WZrLi<sub>2</sub>O<sub>6</sub> in No. 83
functional: PBE+U
lowest ω<sub>opt</sub>(Γ) (< 0 if imaginary): -259.8 1/cm

Sc2Ni2N3Cl3 in P-6m2
functional: SevenNet-l3i5 (machine-learned potential)
lowest ω<sub>opt</sub>(Γ) (< 0 if imaginary): -197.8 1/cm

YAl4N5 in I4/m
functional: GGA-PBE
lowest ω<sub>opt</sub>(Γ) (< 0 if imaginary): -192.7 1/cm

CdS (cadmium sulphide) in No. 186, keeping the CdSe lattice
functional: WC
lowest ω<sub>opt</sub>(Γ) (< 0 if imaginary): 52.00 1/cm